Simulation summary

r2SCAN predicts that MnRuIr$_6$ [P$\bar{6}$m2, hexagonal] has a formation energy of -0.13 eV per atom.
r²SCAN+rVV10 gives Cs2HgUCl6 [P21/m] a formation energy of -2.06 eV per atom.
r2SCAN gives BaAuGe2 [Cmcm] a formation energy of -0.58 eV per atom.
r2SCAN gives La$_2$Pd$_4$Zn$_3$Sn [P$\bar{4}$m2, tetragonal] a formation energy of -0.71 eV per atom.
r2SCAN predicts that Zr$_2$FeAl$_3$ [P6$_3$/mmc, hexagonal] has a formation energy of -0.51 eV per atom.
r2SCAN predicts that SrZnSn$_3$ [I4mm, tetragonal] has a formation energy of -0.29 eV per atom.
r²SCAN+rVV10 predicts that BaI3 [P-1] has a formation energy of -1.50 eV per atom.
r²SCAN+rVV10 predicts that Sr$_2$GeS$_4$ [Pnma, orthorhombic] has a formation energy of -1.63 eV per atom.
r²SCAN+rVV10 predicts that Rb$_2$TlZnCl$_5$ [I4/mcm, tetragonal] has a formation energy of -1.80 eV per atom.
r²SCAN+rVV10 gives Li₃Ba₂USe₆ [C2/m] a formation energy of -1.71 eV per atom.
r²SCAN+rVV10 predicts that CuIn$_5$Te$_8$ [C2, monoclinic] has a formation energy of -0.40 eV per atom.
r2SCAN gives Ba2Pd2Zn [C2/c] a formation energy of -0.53 eV per atom.
r2SCAN gives HfTiCu$_4$Al$_2$ [P4/mmm, tetragonal] a formation energy of -0.34 eV per atom.
r2SCAN gives Hf2Pd3Pt3 [Pmmm] a formation energy of -1.03 eV per atom.
r2SCAN gives SrNiPd$_2$Ga$_4$ [R$\bar{3}$m, rhombohedral] a formation energy of -0.55 eV per atom.
r²SCAN+rVV10 gives CsNCl [P2$_1$/c, monoclinic] a formation energy of -1.50 eV per atom.